First-principles data

| compound | space group | case | functional | remark | result | measured |
|---|---|---|---|---|---|---|
| (001) rock salt KCl surface | Fm3̄m | thickness t = 9.4 Å | HSE06 | - | ionization potential (IP) 7.20 eV | KCl (Fm-3m): ionisation energy 8.72 eV (photoelectric threshold) |
| NbMoN₂ | P6̄m2 | - | r2SCAN | - | V/N 10.5 Å³ per atom | - |
| Ru3Ga | P63/mmc | (0001) surface, 8.6 Å film | LDA (VWN) | - | density of states within about 0.2 eV of the Fermi energy 1.366 states/eV per atom | - |
| Cd₂HgTe₃ | P3m1 | Ag at the Hg position (Ag_Hg), substituted fraction x = 1/4 | PBEsol | - | lattice constant a 4.566 Å; lattice parameter c 11.25 Å; average distance from the dopant site to its 4 nearest neighbors 2.725 Å; relative change in volume per atom -1.469 % | - |
| BaScGeH | P-6m2 | Cs substituting for Ba, 1 in 8 | r2SCAN | - | lattice constant a 4.750 Å; lattice parameter c 4.713 Å; average distance from the dopant site to its 3 nearest neighbors 2.879 Å; relative change in volume per atom 0.332 % | - |
| ordered In₀.₂₅Al₀.₇₅As | Amm2 | - | PBEsol | - | hole conductivity effective mass (directional harmonic mean) 0.178 m0 | - |
| TiOBr | Pmmn | free-standing 2D crystal, 1 ML | SevenNet-l3i5 (machine-learned potential) | doubtful: it includes the strain energy of another functional's geometry | ΔHf -2.19 eV per atom | - |
| alpha-Li₂O | - | neutral O interstitial (Oᵢ), Li-rich case, periodic cell with 48 atoms | PBE | doubtful: it includes the strain energy of another functional's geometry | formation energy 6.98 eV | - |
| ScInGa2O6 | P-3m1 | (10-10) surface, 11.5 Å film | PBE | - | electron affinity χ 4.57 eV | - |
| ordered In₀.₇₅Ga₀.₂₅Se | Pm | free-standing 2D crystal, 1 ML | SevenNet-0+D3(BJ) (machine-learned potential) | - | ΔHf -0.45 eV per atom | - |
| (100) GaAl₅ surface | C2/m | thickness t = 18.1 Å | PET-OMAD-S (machine-learned potential) | - | γ_surf 1.06 J m⁻² | - |
| ordered Si₀.₅Ge₀.₂₅Sn₀.₂₅ | P3m1 | - | revTPSS | - | density of states within about 0.4 eV of the Fermi energy 0.087 states/eV per atom | - |
| (110) zinc blende ZnSe surface | - | thickness t = 10.1 Å | PBE | - | calculated VBM–CBM gap 1.71 eV | bulk ZnSe (F-43m): band gap 2.8 eV (bulk) |
| 2H-GaCuO2 | P63/mmc | - | HSE06+D3(BJ) | - | calculated VBM–CBM gap 2.22 eV | GaCuO2 (delafossite): optical gap 3.6 eV (direct absorption edge) |
| (001) δ-TiN surface | - | thickness t = 8.5 Å | PET-MAD-S 1.6 (machine-learned potential) | - | γ_surf 1.30 J m⁻² | - |
| (110) TiTaRu₂ surface | P4/mmm | thickness t = 8.8 Å | PBE | - | nearest-neighbor distance averaged over all atoms 2.631 Å; slab thickness between the outermost nuclei 6.758 Å; shortest interatomic distance 2.554 Å | - |
| (110) NbAs surface | I4₁md | thickness t = 8.5 Å | r2SCAN | - | electron affinity χ 3.99 eV | - |
| rock-salt InN | Fm-3m | neutral H interstitial, 32-atom cell, N-rich | PBE | doubtful: it includes the strain energy of another functional's geometry | formation energy 1.47 eV | - |
| Ge3SSeTe | P3m1 | (11-20) surface, 9.9 Å film | r2SCAN | doubtful: it includes the strain energy of another functional's geometry | γ_surf 0.18 J m⁻² | - |
| La2LuScO6 | P3m1 | - | PBE | doubtful: the cell is unstable against strain in DFT | elastic stiffness coefficient c11 189.5 GPa; elastic stiffness coefficient c12 138.3 GPa; elastic stiffness coefficient c13 69.86 GPa; elastic stiffness coefficient c33 125.6 GPa; elastic stiffness coefficient c44 54.47 GPa | - |
| phoenicochroite (CrPb₂O₅) | - | neutral vacant Pb site (Va_Pb) (3-fold site), 32-atom host supercell | PBE | - | average outward displacement of the defect's nearest neighbors 0.457 Å; max. displacement of host atoms 0.931 Å | - |
| LuScSi₂O₇ | C2 | neutral Lu interstitial (Luᵢ), 33-atom host supercell | HSE06+D3(BJ) | - | calculated width of the largest electronic gap close to EF 4.556 eV; calculated E_LUMO − E_HOMO 1.077 eV; net spin magnetisation per cell 1 μB; maximum atom-resolved spin moment 0.217 μB | - |
| cubic Laves phase YIr₂ | - | Pd at the Ir position (Pd_Ir), substituted fraction x = 1/16 | LDA | doubtful: it includes the strain energy of another functional's geometry | substitution energy -0.01 eV | - |
| ordered NbMoGe₁.₅Si₂.₅ | Amm2 | neutral vacant Si site (Va_Si) (next to 1 Ge, 3 Mo, 2 Nb and 4 Si), relative to the pure elements, supercell of 36 atoms | LAK | doubtful: it includes the strain energy of another functional's geometry | formation energy 2.77 eV | - |